First-principles data

Formula & Symmetry & Method & Result \\
\hline
orthorhombic TaW & Cmmm & r2SCAN & E_f -0.06 eV atom⁻¹ \\
orthorhombic CrPt5 & Cmmm & r2SCAN+rVV10 & energy width of the hyperbolic regime 0.00 eV; chroma C* 4; L* 87; a* -1; CIELAB yellow-blue coordinate b* 4; smallest principal plasma frequency ħω_p 2.99 eV \\